DFT results

r2SCAN meta-GGA gives trigonal OsRe₃N (space group P3̄m1) a bulk modulus of 416 GPa.
r2SCAN meta-GGA predicts that orthorhombic CuPtB (space group Fddd) has a bulk modulus of 151 GPa.
DFT (PBE) gives C15 Pt₂La (space group Fd3̄m) a bulk modulus of 144 GPa.
r2SCAN meta-GGA predicts that orthorhombic Si (space group Pmmn) has a bulk modulus of 89 GPa. In experiments on Si (Fd-3m), the bulk modulus is 97.8 GPa (single crystal, 293 K, from single-crystal elastic constants).
r2SCAN meta-GGA predicts that orthorhombic Ga₆Au₂Co (space group Immm) has a bulk modulus of 105 GPa.
r2SCAN meta-GGA predicts that cubic InRuMnCr (space group F4̄3m) has a bulk modulus of 132 GPa.
r2SCAN meta-GGA gives tetragonal CuTiSiP (space group P4/nmm) a bulk modulus of 144 GPa.
r2SCAN meta-GGA predicts that hexagonal Co₃Sc₃Ge₂Si (space group P6̄2m) has a bulk modulus of 120 GPa.
DFT (PBE) predicts that A15 Ti₃Sb has a bulk modulus of 119 GPa.
r2SCAN meta-GGA gives cubic Li₂NaSb (space group Fm3̄m) a bulk modulus of 31 GPa.
r2SCAN meta-GGA gives orthorhombic OsRuGd (space group Imma) a bulk modulus of 174 GPa.
r²SCAN+rVV10 gives monoclinic ordered AgTe₀.₅S₁.₅ (space group Cc) a bulk modulus of 31 GPa.
DFT (PBE) predicts that tetragonal Ru₂Ni₂EuB₄ (space group P4₂mc) has a bulk modulus of 208 GPa.
r2SCAN meta-GGA predicts that trigonal Al₂V₃TiC₂ (space group P3m1) has a bulk modulus of 175 GPa.
r2SCAN meta-GGA predicts that hexagonal LaF₃ (space group P6₃/mmc) has a bulk modulus of 122 GPa. Experiment gives LaF3 (phase not stated) a bulk modulus of 160.5 GPa (high-pressure phase).
r2SCAN meta-GGA predicts that tetragonal Be₅NiB (space group P4/mmm) has a bulk modulus of 155 GPa.
r2SCAN meta-GGA gives tetragonal Sc₄NiBN₄ (space group P4/nmm) a bulk modulus of 214 GPa.
r2SCAN meta-GGA gives orthorhombic BeRuGdB₃ (space group Cmmm) a bulk modulus of 189 GPa.
r²SCAN+rVV10 gives rhombohedral KLaC₂O₆ (space group R3̄) a bulk modulus of 42 GPa.
r2SCAN meta-GGA predicts that hexagonal PbAu₄AgMg₂ (space group P6₃/mmc) has a bulk modulus of 83 GPa.
r2SCAN meta-GGA predicts that monoclinic MgAlO₅P (space group C2/m) has a bulk modulus of 99 GPa.
r2SCAN meta-GGA gives hexagonal InSc₃ a bulk modulus of 68 GPa.
r2SCAN meta-GGA gives WNiSi (space group Cmcm) a bulk modulus of 290 GPa.
DFT (PBE) gives hexagonal AlLiB₄ (space group P6/mmm) a bulk modulus of 133 GPa.